First-principles data

According to GGA-PBE, HfZr7Si8 [C2] has a formation energy of -0.93 eV atom⁻¹. According to MACE-MPA-0 (machine-learned potential), Al2GaB3N3P3 [P31m] has a formation energy of -0.57 eV atom⁻¹. According to SevenNet-0 (machine-learned potential), CaFCl [P63/mmc] has a formation energy of -3.15 eV atom⁻¹. At the LDA level, MnHf2 [Fd-3m] (remark: doubtful: it includes the strain energy of another functional's geometry) shows a formation energy of -0.13 eV atom⁻¹. At the GGA-PBE level, KRb3Cs2Br6 [Cmmm] shows a formation energy of -1.79 eV atom⁻¹. At the MACE-MPA-0 (machine-learned potential) level, TiHfN [Pmn2_1] shows a formation energy of -1.28 eV atom⁻¹. At the MACE-MPA-0 (machine-learned potential) level, W2NbS4Se2 [Cm] (remark: doubtful: it includes the strain energy of another functional's geometry) shows a formation energy of -0.78 eV atom⁻¹. According to r²SCAN+D3(BJ), a two-dimensional (2D) nanosheet of WTaS2Te2 [Cm] (1 layer thick) has a formation energy of -0.52 eV atom⁻¹. According to GGA-PBE, Co2PtCu [Pmmm] (remark: doubtful: it includes the strain energy of another functional's geometry) has a formation energy of 0.04 eV atom⁻¹. At the RPBE level, Al2GaInO6 [R3] (remark: doubtful: it includes the strain energy of another functional's geometry) shows a formation energy of -2.06 eV atom⁻¹. At the rev-vdW-DF2 level, Si2CGe [P3m1] (remark: doubtful: it includes the strain energy of another functional's geometry) shows a formation energy of 0.40 eV atom⁻¹. At the GGA-PBE level, Zn2BeS2Te [Imm2] shows a formation energy of -0.66 eV atom⁻¹. At the PET-MAD-S 1.6+D3(BJ) (machine-learned potential) level, a two-dimensional (2D) nanosheet of ordered WSe1.5S0.5 [Cm] (1 layer thick) shows a formation energy of -0.64 eV atom⁻¹. As measured, K2GeF6 (P-3m1) has a formation enthalpy of -2603 kJ/mol, or -2.998 eV/atom (298 K). According to GGA-PBEsol, trigonal K2GeF6 has a formation energy of -2.78 eV atom⁻¹. At the GGA-PBEsol level, TaNbN [P4/nmm] (remark: doubtful: it includes the strain energy of another functional's geometry) shows a formation energy of -0.83 eV atom⁻¹. In the lab, GaP (F-43m) shows a formation enthalpy of -100.4 kJ/mol (zincblende, 298.15 K). According to PET-OMAD-S+D3(BJ) (machine-learned potential), zinc blende GaP has a formation energy of -0.38 eV atom⁻¹. According to r²SCAN+rVV10, MoRuSi [F-43m] (remark: doubtful: it includes the strain energy of another functional's geometry) has a formation energy of -0.26 eV atom⁻¹. At the GGA-PBEsol level, ilmenite-type SnMgO3 shows a formation energy of -2.24 eV atom⁻¹. Experiment gives As2S3 (P21/c) a formation enthalpy of -96.2 kJ/mol, or -0.199 eV/atom (orpiment, 298.15 K). According to PET-OMat-S (machine-learned potential), orpiment (As2S3) (remark: doubtful: it includes the strain energy of another functional's geometry) has a formation energy of -0.12 eV atom⁻¹. According to MACE-MPA-0+D3(BJ) (machine-learned potential), WSeS [C2/m] has a formation energy of -0.76 eV atom⁻¹. Measurements on NbNaO3 (orthorhombic, Pbcm) find a formation enthalpy of -1287 kJ/mol (298 K). At the GGA-PBE level, ilmenite-type NbNaO3 [R-3] shows a formation energy of -2.56 eV atom⁻¹. According to PBE+D3(BJ), ReMoS4 [Pm] has a formation energy of -0.72 eV atom⁻¹. At the TPSS level, CoCu3 [Pm-3m] (remark: doubtful: it includes the strain energy of another functional's geometry) shows a formation energy of 0.18 eV atom⁻¹. At the GGA-PBEsol level, W4RbCsO12 [F-43m] shows a formation energy of -2.22 eV atom⁻¹.